Computed values

Task: estimate the HSE06 hybrid DFT result for Rh5Ge3 (Cmmm).
Answer: wavenumber of the lowest-lying optical phonon at the Brillouin zone centre (negative if imaginary) -49.26 cm-1

Q: What does MACE-MPA-0 (machine-learned potential) give for Fe3PdC (Pm-3m)?
A: The wavenumber of the lowest-lying optical phonon at the Brillouin zone centre (negative if imaginary) is 129.7 cm-1.

Q: What does r2SCAN meta-GGA give for Ga3AlAs3Sb (R3m)?
A: The wavenumber of the lowest-lying optical phonon at the Brillouin zone centre (negative if imaginary) is 45.02 cm-1.

Q: What does DFT (PBEsol) give for chalcopyrite CdSnSb2?
A: The wavenumber of the lowest-lying optical phonon at the Brillouin zone centre (negative if imaginary) is 31.20 cm-1.

Task: estimate the r2SCAN meta-GGA result for T′-lanthanum cuprate.
Answer: wavenumber of the lowest-lying optical phonon at the Brillouin zone centre (negative if imaginary) 124.8 cm-1

Task: estimate the DFT (PBEsol) result for Y6Co4NiPd (I4/mmm) (-2.4% uniaxial strain along [100]).
Answer: wavenumber of the lowest-lying optical phonon at the Brillouin zone centre (negative if imaginary) 63.33 cm-1

Task: estimate the vdW-DF3-opt1 result for Rb4SeTe (R-3m).
Answer: wavenumber of the lowest-lying optical phonon at the Brillouin zone centre (negative if imaginary) 34.14 cm-1

Q: What does DFT (PBEsol) give for AgAl3As2Te2 (P-4m2) (-0.8% biaxial strain in the (100) plane)?
A: The wavenumber of the lowest-lying optical phonon at the Brillouin zone centre (negative if imaginary) is 29.65 cm-1.

Q: What does PET-OMat-S+D3(BJ) (machine-learned potential) give for CaSn2Se3 (Immm)?
A: The wavenumber of the lowest-lying optical phonon at the Brillouin zone centre (negative if imaginary) is 48.06 cm-1.

Q: What does DFT (PBEsol) give for Ra2AuInO4 (P4/mmm) (+0.75% biaxial strain in the (110) plane)?
A: The wavenumber of the lowest-lying optical phonon at the Brillouin zone centre (negative if imaginary) is 54.34 cm-1.

Q: What does DFT (PBEsol) give for Ti2CN4 (P-3m1)?
A: The wavenumber of the lowest-lying optical phonon at the Brillouin zone centre (negative if imaginary) is 164.8 cm-1, the mean electronic dielectric constant ε_∞ is 10.38 and the orientationally averaged refractive index in the long-wavelength limit is 3.222.

Q: What does PET-OMat-S (machine-learned potential) give for Ti4C5 (I4/m)?
A: The wavenumber of the lowest-lying optical phonon at the Brillouin zone centre (negative if imaginary) is 71.53 cm-1.

Task: estimate the r2SCAN meta-GGA result for HgZn3S4 (Cm) (at 0.5 GPa).
Answer: wavenumber of the lowest-lying optical phonon at the Brillouin zone centre (negative if imaginary) 30.00 cm-1

Task: estimate the r2SCAN meta-GGA result for ZnAl2O4 spinel (Fd-3m) (-2.25% uniaxial strain along [110], other dimensions held).
Answer: wavenumber of the lowest-lying optical phonon at the Brillouin zone centre (negative if imaginary) 195.1 cm-1

Task: estimate the HSE12s result for La5Ag (P4/mmm).
Answer: wavenumber of the lowest-lying optical phonon at the Brillouin zone centre (negative if imaginary) 41.46 cm-1

Task: estimate the DFT (PBEsol) result for Li2MgZnAs2 (P-4m2).
Answer: wavenumber of the lowest-lying optical phonon at the Brillouin zone centre (negative if imaginary) 98.04 cm-1